Calculated properties

VASP (PBE) predicts that CoSi2 on Si, type A, 2/3 B in plane 2, doped to 2 × 10²⁰ cm⁻³ has a Fermi level depth in the slab's bands of 0.00 eV, a log₁₀ ρ$_{c}$,n of -8.45 Ω cm² and a decimal logarithm of the specific contact resistivity ρ$_{c}$ on the p-doped semiconductor of -8.97 Ω cm².